First-principles data

When Hg2MgZn3S6 [Cm] is calculated with DFT (r2SCAN), the lowest optical phonon at the zone centre (negative if imaginary) is 18.72 cm⁻¹.
We ran DFT-PBEsol on Bi2S3 [R-3c] (+1.6% uniaxial strain along [0001], other dimensions held) and found that its lowest optical phonon at the zone centre (negative if imaginary) is 43.53 cm⁻¹.
When 2H-WSe2 [P63/mmc] (+3% shear strain between [11-20] and [0001]) is calculated with rVV10, the lowest optical phonon at the zone centre (negative if imaginary) is 19.19 cm⁻¹.
We ran DFT-PBEsol on ZnCdGe₂As₄ [I4̄, #82] and found that its lowest optical phonon at the zone centre (negative if imaginary) is 52.07 cm⁻¹, its mean lattice thermal conductivity at 300 K is 9.001 W/(m K), its lattice thermal conductivity across the c axis at 300 K is 9.185 W/(m K), its lattice thermal conductivity along the c axis at 300 K is 8.633 W/(m K) and its mean lattice thermal conductivity at 300 K with a single isotope of each element is 9.148 W/(m K).